Calculated properties

Formula; Space group; Case; Theory; Remark; Result
SrAg4PSb; R3m; (0001) plane strained biaxially by -2%; PBE; -; density of states within about 0.2 eV of the Fermi level 0.179 states/eV per atom
ordered Ta3Ge0.5Si0.5; Pm-3; (001) plane strained biaxially by +2%; r2SCAN; -; "density of states within about 0.2 eV of the Fermi level 0.931 states/eV per atom; energy relative to the unstrained cell 14.26 meV/atom; mean in-plane stress, positive in tension 7.119 GPa"
silver aluminum telluride (AgAlTe2); R-3m; -; PBEsol; -; "density of states within about 0.2 eV of the Fermi level 0.366 states/eV per atom; mean Fermi velocity 5.223 10⁵ m/s"
HAsTe3; R-3; P = 1 GPa; r2SCAN+D4; -; density of states within about 0.2 eV of the Fermi level 0.431 states/eV per atom
VMoCl6; P-31m; under biaxial strain of +2% in the (10-10) plane, other dimensions fixed; rVV10; -; "density of states within about 0.2 eV of the Fermi level 0.581 states/eV per atom; spin polarisation near the Fermi level 74.77 %; largest spin moment on one atom 1.554 μB; energy relative to the unstrained cell 3.414 meV/atom; mean in-plane stress, positive in tension 1.024 GPa"
NbW3; P4/mmm; under +1.5% shear between [100] and [001]; PBEsol; -; "density of states within about 0.2 eV of the Fermi level 0.380 states/eV per atom; mean Fermi velocity 8.010 10⁵ m/s; energy relative to the unstrained cell 1.469 meV/atom; shear stress 1.922 GPa"
YRu3SnSi; P-6m2; (0001) plane strained biaxially by +3.6%; PBE; doubtful; "density of states within about 0.2 eV of the Fermi level 1.085 states/eV per atom; energy relative to the unstrained cell 28.71 meV/atom"
RuNiSi4; R-3m; P = 2.5 GPa; PBE; -; density of states within about 0.2 eV of the Fermi level 0.341 states/eV per atom